DFT results

1. the reaction Ti(C2H4)CpCl2* → TiCpCl2* + C2H4* on Al-terminated γ-TiAl(110): harmonic transition-state theory on r²SCAN+rVV10//rev-vdW-DF2 (remark: the same calculation in rev-vdW-DF2 missed its lab check on barriers; the slab's lower magnetic state isn't used) log10 k_fwd (s⁻¹) at 200 °C 7.6, log10 k_fwd (s⁻¹) at 300 °C 8.6, log10 k_fwd (s⁻¹) at 400 °C 9.3
2. N occupying the oxygen site in amorphous 3:1:1 In-Ga-Zn oxide, site: O, original coordination: 3 In (2.09, 2.12, 2.15 Å), Fermi level: CBM, reference states: ½N2 and ½O2: HISS (remark: a learned potential made the glass; not checked against measurements, and a related check on crystals missed; one site in one model) formation energy at charge +1 5.95 eV, formation energy at charge -1 4.46 eV
3. Ru(0001) surface with a 1/4 ML p(2×2) oxygen adlayer in hcp hollow sites, I atom (in HISi; bonded to Si, and to Ru of the surface) of reacted SiH2I2 (split into HISi (on O and Ru), H (on Ru) and I (on Ru)), coverage 0.99 × 10¹⁴ cm⁻²: r²SCAN ΔSCF on r²SCAN+rVV10 geometries (remark: its lab check passed, but had no case like this; other products may be lower) I 3d5/2 binding energy (referenced to the Fermi level, calibrated to one measured line) 619.36 eV
4. wurtzite-type AlN with scandium substituted on 27.1% of the cation sites, σ = 0, single SQS configuration, Al35Sc13N48: LDA ε⊥^S (static, E ⊥ c) 9.49, ε∥(0) for E ∥ c at fixed strain 12.69
5. a-InGaZnO4 (low density, 4.75 g/cc), O atom (bonded to 3 In; 3.70 Å from the defect) at interstitial H (charge -1; as H on metal; nearest metals Ga at 1.6 Å, In at 2.6 Å, Zn at 2.7 Å, In at 3.4 Å and Ga at 3.6 Å): r²SCAN (remark: such values missed their lab check; a learned potential made the glass; usually not the lowest form at this charge) ¹⁷O quadrupolar coupling constant C_Q 5.09 MHz, electric field gradient asymmetry parameter 0.42
6. (110) face of rhodium with one sulfur atom incorporated substitutionally in its first atomic layer: rev-vdW-DF2 (remark: this method missed its lab check on pure metals) formation energy of substitutional S on the Rh site relative to H2S(g) − H2(g) and Rh(s) -1.68 eV, energy of segregation from the corresponding site 5.2 Å deep to this site (negative if favorable) -2.49 eV
7. Hf0.5Zr0.5O2:Ce (Pca2₁, Ce on 6.25% of cation sites), (001) film, -3% biaxial strain, Hf15Zr15Ce2O64 SQS cell, homogeneous polarization switching with polar and spacer layers interchanged: r²SCAN (remark: not checked against measurements) ΔEsw (switching barrier) 53.3 meV per formula unit, ΔE(reversed − initial), same dopant site occupancy -0.7 meV per formula unit, spontaneous polarization Ps (half the switched charge along c) 59.1 μC/cm²
8. gas-phase dissociative electron attachment e⁻ + TiCp2Cl2 → TiCpCl2⁻ + Cp: r²SCAN-D4//ωB97X-D3(BJ) (remark: not checked against measurements) Eth (thermochemical, 0 K) 0.98 eV
9. OH-functionalized amorphous SiO2 at 4.1 OH/nm², etch step (*O)SiF3 + CF4(g) → *OCF3 + SiF4(g) (CF4 breaking the last Si-O back bond; once the site has reacted with 2 HF), reacting Si initially has nearest neighbors F at 1.56, 1.57 and 1.57 Å and O at 1.60 Å and loses its bond to the one at 1.60 Å, 1.45 nm² cell: HSE06-D3(BJ)//r²SCAN+rVV10 with a ωB97M-V cluster correction (remark: not checked against measurements; one patch of a glass that a learned potential made; one site of one small amorphous model; the surface is metastable, as it has a lower form) adsorption energy ΔE_ads of the unreacted species (more negative = more strongly bound) -0.20 eV, reaction energy from separated reactants to separated products 0.16 eV, ΔE (separated reactants → adsorbed products) -0.11 eV
10. gas-phase reaction Ru(PhEt)(chd) → Ru(chd) + PhEt, PhEt: ethylbenzene, chd: 1,3-cyclohexadiene: ωB97M-V//PBE0-D3(BJ) (remark: not checked against measurements; unsure, as CCSD(T) disagrees) reaction enthalpy at 298 K 306.7 kJ/mol
11. freestanding (110)-oriented monoclinic HfO2 (P21/c) thin film with a thickness of 6 cation layers, zero adsorbate coverage: r²SCAN+rVV10 (remark: not checked against measurements; the k-mesh can miss a band edge) IP (average of both sides) 6.12 eV, electron affinity χ (two-surface average) 1.80 eV, computed energy gap (counting any surface states) 4.32 eV
12. a single Au adatom on Ti(0001), unreacted with the surface: RPBE (remark: the same calculation in r2SCAN+rVV10 missed its lab check; the slab's magnetism may be an artefact) adatom binding energy Eb, free-atom reference (positive = bound) 3.64 eV
13. gas-phase AlCl2(SH) fragmentation yielding AlCl2 and SH: PBE0-D3(BJ)//ωB97X-D3(BJ) (remark: not checked against measurements) dissociation energy at 0 K 3.87 eV
14. polar-face SiO2/4H-SiC interface model 3, C atom (bonded to 3 Si at 1.88 Å; 0.0 Å from the defect's centre; 0.4 Å into the amorphous SiO2 from the interface at the Si face (0001) of 4H-SiC) at a C dangling bond (backed by three Si, a C adatom on the hollow site) (charge -1; 0.4 Å into the amorphous SiO2 from the interface at the Si face (0001) of 4H-SiC) in a stack: HSE06 (remark: one small model of the interface) ground-state IAO charge of C -1.00 e
15. diamond (C), Si_C-V_C pair, minimum-energy geometry along the jump path: PBEsol (remark: the same calculation in r2SCAN missed its lab check) P_min (q = -2, EF at VBM), lowest principal value of the elastic dipole tensor Pij (P > 0 for expansion) -22.9 eV, elastic dipole tensor, middle principal component, q = -2, EF at VBM, positive if the defect expands the lattice 24.2 eV, largest elastic dipole eigenvalue at charge -2, Fermi energy at the valence-band maximum (positive if the lattice expands) 24.2 eV
16. rock salt MgO, B_O, q = +3, off-site relaxation to a geometry resembling B_i + neighboring vacancy: PBEsol length of each of the 3 shortest B–O contacts, counting neighbors of B and of its unrelaxed position 1.51 angstrom, k_stretch(B–O) for the 3 nearest O neighbouring B or its starting site 8.9 eV/Å², length of each of the 4 shortest B–Mg contacts, counting neighbors of B and of its unrelaxed position 2.14 angstrom, k_stretch(B–Mg) for the 4 nearest Mg neighbouring B or its starting site 8.4 eV/Å², boron–magnesium separation for the 5th to 7th nearest Mg atoms in the combined coordination environment of B and its original site 3.60 angstrom, radial force constant for the 5th to 7th shortest B–Mg contacts (counting Mg atoms neighbouring B or its unrelaxed site) 0.8 eV/Å²
17. gas-phase dissociative electron attachment e⁻ + SiEtCl → SiCl⁻ + C2H5: ωB97M-V//ωB97X-D3(BJ) (remark: not checked against measurements) Eth (thermochemical, 0 K) 1.90 eV
18. the gas-phase dissociation AgF2 → AgF + F: r²SCAN-D4//ωB97X-D3(BJ) (remark: not checked against measurements) dissociation energy at 0 K 2.45 eV
19. isolated Co adatom on Ta(110) under 3% biaxial tensile strain: RPBE (remark: the same calculation in r2SCAN+rVV10 missed its lab check on metal adatoms; functionals disagree on its spin) energy of adsorption from the free atom (negative for stable adsorption) -4.344 eV
20. initially bare RuO2(110), after replacing 3.4 O per nm² by 2 Cl each, 1.18 nm² cell: r²SCAN+rVV10 (remark: its electronic state is in doubt) total number of ruptured back bonds in the cell 0.0
21. amorphous GaZnO_x (Ga/Zn = 1/2), Ga atom (bonded to 4 O; 3.74 Å from the defect) at interstitial H (charge -1; as a hydroxyl; nearest metals Zn at 2.4 Å, Ga at 2.4 Å, Zn at 2.4 Å, Zn at 2.7 Å and Zn at 2.7 Å): HSE06 on r²SCAN geometries (remark: such values missed their lab check; a learned potential made the glass; metals trap two of the electrons, and in HSE06 such forms are almost never as stable as charge +1) ⁷¹Ga quadrupole coupling constant (C_Q) -9.7 MHz
22. amorphous Si28B6P4O75 (BPSG, 3 B : 2 P : 14 Si), reaction B-O + HF → B-F + H-O of one molecule with one B-O bond, local geometry of one site picked for a low-energy final state: 1.35 Å bond from the attacked B (3 O ligands) to the leaving O (bound to 1 B and 1 Si, 134° apart): r²SCAN+rVV10 (remark: not checked against measurements; the glass is a bond-switching model) relative energy ΔE of the reactant complex (free gas + empty glass = 0) -0.50 eV
23. one added water molecule (whole or as two hydroxyls) in amorphous In-Zn oxide (In:Zn = 5:1), at a site beside a void where it rests at charge 0 as two hydroxyls, with O bonded to In at 2.25 Å, In at 2.33 Å, In at 2.36 Å, and O bonded to In at 2.18 Å, In at 2.28 Å, In at 2.35 Å: HSE06 (remark: a learned potential made the glass; not checked against measurements, and a related check on crystals missed; one site in one model) energy of two hydroxyls relative to the intact molecule -1.21 eV
24. Al-for-Hf substitution at the (010)-plane 180° ferroelectric domain wall in o-phase (Pca2_1) Hf0.5Zr0.5O2, with the tetragonal pattern kept and the polar layers in register, cations ordered in planes that alternate along c, at +1% biaxial strain across the polar axis, charge -1, defect at (0, 0, 0) of the non-polar parent's cell, one defect per 53 Å² of wall: r²SCAN+rVV10 (remark: not checked against measurements; the wall slides freely from some places; the wall is held partway through a step, so it depends on the defects' spacing; uncorrected for its images' field, which can attract the wall) binding energy of the defect to the domain wall, positive for attraction 0.356 eV